Calculated properties

According to r2SCAN+rVV10, VN(100) deposited on Cu3Au(100) has a work of separation of 2.05 J/m^2, a minimum interfacial distance of 1.95 angstrom and a ΔΦ (VN relative to Cu3Au) of -0.99 eV.
At the r2SCAN+rVV10 level, CuMnAs(110) deposited on WSi2(101) shows a work of separation of 2.28 J/m^2, a minimum interfacial distance of 2.19 angstrom and a ΔΦ (CuMnAs relative to WSi2) of -1.03 eV.
According to r2SCAN+rVV10, the AlF3(01−12)/Ni(111) interface (remark: this method failed a lab check: a work of adhesion's change between two substrates) has a work of separation of 0.45 J/m^2, a min(W_sep, 2γ_metal) of 0.45 J/m^2 and a Young contact angle θ_Y of 145 °.
At the r2SCAN+rVV10 level, Ba2MgWO6(110) deposited on InSb(110) shows a work of separation of 0.58 J/m^2, a minimum interfacial distance of 2.05 angstrom and a dipole potential step across the interface of -0.82 eV.
According to r2SCAN+rVV10, cubic ZrO2(110) deposited on GeSe(100) has a work of separation of 0.83 J/m^2, a minimum interfacial distance of 1.83 angstrom and a dipole potential step across the interface of -1.70 eV.
According to r2SCAN+rVV10, Fm-3m TaC(100) on P63/mmc WSe2(0001) (remark: this method failed a lab check: work of separation) has a work of separation of 0.61 J/m^2.
At the r2SCAN+rVV10 level, LaCrO3(100) deposited on ScF3(110) shows a work of separation of 2.25 J/m^2, a minimum interfacial distance of 1.96 angstrom and a dipole potential step across the interface of -2.43 eV.
According to r2SCAN+rVV10, Fd-3m PrMg2(100) on P4/nmm AgLaOS(102) (remark: this method failed a lab check: work of separation) has a work of separation of 1.51 J/m^2.
At the r2SCAN+rVV10 level, ZnSnSb2(100) deposited on CaO2(001) shows a work of separation of 0.80 J/m^2, a minimum interfacial distance of 1.86 angstrom and a dipole potential step across the interface of -0.93 eV.
At the r2SCAN+rVV10 level, P63/mmc InGaO3(10-10) on R3m ZrCl2(0001) shows a work of separation of 0.31 J/m^2, a minimum interfacial distance of 2.96 angstrom and a dipole potential step across the interface of 0.55 eV.
At the r2SCAN+rVV10 level, the Ni2Si(210)/Ir(001) interface (remark: this method failed its lab check) shows a work of separation of 5.07 J/m^2, a min(W_sep, 2γ_metal) of 5.07 J/m^2 and a Young contact angle θ_Y of 65 °.
At the r2SCAN+rVV10 level, Ba2ZnSb2(110) deposited on RbSmO2(10-14) shows a work of separation of 0.50 J/m^2, a minimum interfacial distance of 2.50 angstrom and a dipole potential step across the interface of 0.66 eV.
According to r2SCAN+rVV10, CuS2(100) deposited on BaHBr(001) (remark: this method failed a lab check: work of separation) has a work of separation of 0.22 J/m^2.
At the r2SCAN+rVV10 level, CaPS3 in bilayer form (remark: this method failed a lab check: work of separation) shows a work of separation of 0.195 J/m^2.
At the r2SCAN+rVV10 level, CsAgO(110) deposited on Ga2AsP(100) [zincblende (110)] shows a work of separation of 0.36 J/m^2, a minimum interfacial distance of 2.77 angstrom and a dipole potential step across the interface of -1.94 eV.
According to r2SCAN+rVV10, CrSBr in bilayer form has a work of separation of 0.236 J/m^2, an interfacial shear stiffness of 22.9 GPa/nm and an interlayer gap measured between outermost atom centers of 2.408 angstrom.